Simulation summary

wurtzite GaN, defect pair of a N interstitial and a P atom occupying a N lattice site by HSE06 (remark: shallow levels aren't counted) → lowest stable charge -1 e
α-Al2O3 in R-3c, F on O's site next to a vacancy of O by HSE06 (remark: F_O–v_O(-2) has rearranged away from the named sites; shallow levels aren't counted) → lowest stable charge -2 e